Li2Pb2Se3 (C2/m) by PBEsol → average volume per atom 24.6 Å³ per atom
Co2B (I4/mcm) by HSE06 → net magnetization 0.97 μB per atom; vs observed: saturation moment per atom 0.507 μB (printed per 3d atom)
WZnAl2 (I-4m2), +2% biaxial strain in the (001) plane, other dimensions held by SOGGA → minimum optical phonon frequency ω_min at the Γ point (imaginary modes negative) 137.0 1/cm
Li6OSI2 (Fm-3m) by SCAN+rVV10 → calculated minimum direct band gap 4.112 eV
CaCuTeF (P4/nmm), -0.75% biaxial strain in the (001) plane by vdW-DF3-opt2 → strain energy 0.771 meV per atom, average in-plane normal stress (+ tensile, − compressive) -0.723 GPa
ZnHgBeS3 (Imm2), -0.75% (100) biaxial strain by PBEsol → calculated minimum direct band gap 1.285 eV
In6Si5 (R-3c) by PBEsol → minimum optical phonon frequency ω_min at the Γ point (imaginary modes negative) 41.07 1/cm
Zr2InN (R3m) by PBEsol → electronic density of states near the Fermi level (within about 0.2 eV) 0.450 states/eV per atom, mean Fermi speed 3.774 10⁵ m/s, shear modulus (VRH average) 85.15 GPa, VRH-averaged elastic modulus E 213.1 GPa, single-crystal elastic constant C11 258.6 GPa, single-crystal elastic constant C12 72.23 GPa
PbSiC (Imm2) by HSE06 → minimum optical phonon frequency ω_min at the Γ point (imaginary modes negative) 56.76 1/cm
Sc3Ru2Cu (Cmmm) by PBEsol → intrinsic resistivity at 300 K 9.8 micro-ohm cm
InPt2Zn (Pmm2) by BLYP → formation energy from the elements -0.37 eV atom⁻¹
In2O3 (R-3), +1.5% shear, axes [11-20] and [1-100] by r2SCAN → average nearest-neighbour interatomic distance 2.118 angstrom, shortest In–X distance (X in the first shell) 2.099 angstrom, longest In bond length in the first coordination shell 2.345 angstrom
HgSnS2 (P63mc) by MS2 → hole effective mass mh* harmonically averaged over directions 0.994 m_0
Ag2HgBr2I2 (P1), +1.5% biaxial strain in the (010) plane by r2SCAN → longest Ag bond length in the first coordination shell 2.844 angstrom, strain perpendicular to the (010) plane -2.016 %
SnCdCu2STe3 (Cm) by HISS+SOC → average volume per atom 27.7 Å³ per atom
InTlNa2Br4 (P2/m), under uniaxial strain of +1.5% in the [100] direction by MACE-MPA-0 (machine-learned potential) → strain energy 0.334 meV per atom, axial stress under uniaxial loading (tensile positive) 0.218 GPa